RuSbAs (space group P212121), (102) surface / RPBE / adsorption energy of CO calculated with the RPBE functional: -1.64 eV
trigonal Zn$_6$CdSi$_{42}$P$_6$ (space group P-31m) / r2SCAN+rVV10 / Wulff-averaged surface energy: 0.35 J/m2 / area fraction of the dominant facet family in the Wulff shape: 84 % / flatness of the equilibrium crystal shape: 9.32 / equilibrium crystal shape (ECS) elongation: 1 / ECS sphericity: 0.46
orthorhombic Ru$_3$Mn$_2$Si (space group Immm) / r2SCAN / magnetization M: 0.00 μB/atom
monoclinic Ag$_5$IF$_4$ (space group C2/m) / HSE06 / calculated smallest direct band-gap energy E$_g$,dir: 1.20 eV
hexagonal V$_2$Ta$_3$Si$_3$B (space group P6$_3$/mcm) / LDA / V/N: 13.0 Å^3/atom
tetragonal Al$_2$Ga$_2$Cu$_3$ (104) surface (space group P4/mmm) / r2SCAN / vacuum work function: 4.52 eV
Ba2PI (space group R-3m) / r2SCAN+rVV10 / magnetization M: 0.00 μB/atom
orthorhombic BeZn$_2$Rb$_2$Se$_4$ (001) surface (space group Ibam) / r2SCAN (remark: may be polar) / specific surface energy: 0.99 J/m2
tetragonal Cd$_4$Ge$_3$SiP$_8$ (space group P-4) / r2SCAN / magnetization M: 0.00 μB/atom
tetragonal Ag$_9$Mg$_5$ (112) surface (space group P4/mmm) / r2SCAN / specific surface energy: 1.00 J/m2
monoclinic Nb$_2$Sn$_2$O$_7$ (space group P2/c) / r2SCAN / G: 19 GPa / elastic modulus: 48 GPa
KBiO3 (space group P6322) / HSE06 / calculated smallest direct band-gap energy E$_g$,dir: 2.83 eV / crystal density: 5.73 g/cm³
tetragonal AlMo$_2$B$_2$ (210) surface (space group P4/mbm) / r2SCAN / vacuum work function: 4.48 eV
CsSc3Te4 (space group P-3m1) / r2SCAN+rVV10 / Wulff-averaged surface energy: 0.53 J/m2 / area fraction of the dominant facet family in the Wulff shape: 35 % / flatness of the equilibrium crystal shape: 1.19 / equilibrium crystal shape (ECS) elongation: 1 / ECS sphericity: 0.89 / formation energy ΔE$_f$ for a 5 nm crystallite: -1.282 eV/atom
rhombohedral Hf$_4$NaN$_5$ (space group R-3m) / r2SCAN / G: 112 GPa / elastic modulus: 279 GPa
monoclinic Hf$_8$C$_3$N$_4$ (space group C2/m) / r2SCAN / magnetization M: 0.00 μB/atom
Na5InO4 (space group Pmmn), (101) surface / RPBE (remark: relaxed again to a volume 9% larger than its try's) / adsorption energy of atomic hydrogen at the GGA-RPBE level: -0.61 eV
Cs3KLi2(PO4)2 (space group P21/m) / r2SCAN / crystal density: 3.92 g/cm³ / energy relative to competing phases: 5 meV atom⁻¹ / E$_{coh}$: 4.67 eV/atom
tetragonal CaBaH$_4$ (space group P4/nmm) / DD-RSH-CAM with spin-orbit coupling / calculated smallest vertical gap relative to the band gap E$_g$, both from DD-RSH-CAM: 0.35 eV
monoclinic Be$_2$PN$_3$ (space group Cc) / r2SCAN / magnetization M: 0.00 μB/atom
monoclinic Al$_7$Ga$_8$FeMg$_8$O$_{32}$ (space group C2) / r2SCAN / heat of formation: -2.76 eV/atom
tetragonal barium dicarbide (space group I4/mmm) / PBE0 / heat of formation: 0.00 eV/atom; vs measured: formation enthalpy -18 kcal/mol (298 K)
rhombohedral Bi$_4$Y$_5$K$_2$Se$_2$ (space group R-3m) / r2SCAN+rVV10 / V/N: 33.5 Å^3/atom
Ca7Mn16BeAs16 (space group Pm) / r2SCAN / V/N: 21.4 Å^3/atom